1. AlGaN2 (space group P3m1), (0001) plane strained biaxially by +3.6%: HSE06@PBE theoretical minimum direct energy gap 3.184 eV
2. CuF2I2Sc (space group P4mm): PBE+D3(BJ) atomic volume 21.3 A^3/atom
3. HLaO (space group Fddd): PBE polycrystalline shear modulus in the Voigt-Reuss-Hill approximation 34.56 GPa, Hill-averaged Young's modulus 91.08 GPa
4. AlBGaSb3 (space group P3m1): PET-MAD-S 1.6 (machine-learned potential) single-crystal elastic constant C44 30.97 GPa
5. β-Pt2Si: rev-vdW-DF2 theoretical band gap 0.00 eV
6. BaMnO6SrW (space group F-43m): r2SCAN highest spin magnetic moment among all atomic sites 4.449 μ_B
7. Si7Sn (space group R3), at a pressure of 4.5 GPa: GFN1-xTB (tight binding) atomic volume 19.6 A^3/atom
8. Al3As2N (space group I-4m2): PW91 polycrystalline shear modulus in the Voigt-Reuss-Hill approximation 47.69 GPa, Hill-averaged Young's modulus 121.0 GPa, single-crystal elastic constant C11 166.9 GPa, single-crystal elastic constant C12 44.52 GPa, single-crystal elastic constant C13 64.87 GPa
9. O4SiSn (space group Fmmm): PBE electron effective mass 0.51 m_e
10. CoFe3Ni (space group R3m), at a pressure of 1.5 GPa: PBEsol theoretical band gap 0.00 eV
11. GaLiMg6O8 (space group P4/mmm), uniaxial [110] strain of +1%: CHGNet 0.3.0 (machine-learned potential) atomic volume 9.6 A^3/atom
12. CdHgSTe (space group R3m), constrained to the HgZnSTe lattice: PBE electronic density of states near the Fermi level (within about 0.2 eV) 0.040 states/eV per atom